{"formula": "ordered ZrSe1.5S1.5", "case": "two-dimensional crystal", "xc": "r²SCANh", "remark": "doubtful", "ionization potential [eV]": 6.42}
{"formula": "gallium nitride GaN", "case": "two-dimensional crystal", "xc": "HSE06@PBE", "ionization potential [eV]": 6.20}
{"formula": "ordered W0.5Mo0.5S2", "case": "two-dimensional crystal, uniaxial strain of +1% in the sheet plane, transverse to the shortest primitive vector", "xc": "DFT (PBE)", "ionization potential [eV]": 5.75}
{"formula": "Sb2O3", "case": "two-dimensional crystal", "xc": "DFT (PBE)", "ionization potential [eV]": 5.52}